{"formula": "Heusler YCu2In", "sg": "Fm-3m", "xc": "rMS-RPBEl", "calculated band-gap energy [eV]": 0.00}
{"formula": "hexagonal intermetallic ScCu2Ga3", "sg": "P6/mmm, no. 191", "xc": "HSE06", "calculated band-gap energy [eV]": 0.00}
{"formula": "ScInN2", "sg": "R3m", "case": "+0.75% uniaxial strain along [0001]", "xc": "r²SCANh", "calculated band-gap energy [eV]": 2.19}
{"formula": "tetragonal intermetallic Y3Zn2Al", "sg": "P4/mmm, no. 123", "xc": "HSE06", "calculated band-gap energy [eV]": 0.00}
{"formula": "wurtzite CdS", "sg": "P63mc, no. 186", "case": "+3% uniaxial strain along [0001], other dimensions held", "xc": "HSE06", "calculated band-gap energy [eV]": 1.85, "measured": "unstrained CdS (wurtzite, P63mc): band gap = 2.42 eV (at Γ)"}
{"formula": "trigonal magnesium cadmium zinc oxide MgCdZn2O4", "sg": "P3m1, no. 156", "xc": "B3PW91", "calculated band-gap energy [eV]": 2.18}
{"formula": "tetragonal cesium palladium hydride Cs2PdH4", "sg": "I4/mmm, no. 139", "xc": "HSE12s", "calculated band-gap energy [eV]": 3.74}
{"formula": "rhombohedral scandium aluminum oxide Sc3AlO6", "sg": "R-3, no. 148", "xc": "HSE06", "calculated band-gap energy [eV]": 6.29}
{"formula": "tetragonal intermetallic Lu2PtAg", "sg": "P4/mmm, no. 123", "xc": "HSE06", "calculated band-gap energy [eV]": 0.00}
{"formula": "TiTaCN", "sg": "P31m", "case": "on the lattice of VTaCN", "xc": "HSE06", "calculated band-gap energy [eV]": 0.00}
{"formula": "tetragonal AgInAt4", "sg": "I-4, no. 82", "xc": "r2SCAN", "calculated band-gap energy [eV]": 1.67}
{"formula": "trigonal SnPtS2Te2", "sg": "P3m1, no. 156", "case": "+1% biaxial strain in the (0001) plane", "xc": "HSE06+D3(BJ)", "calculated band-gap energy [eV]": 0.00}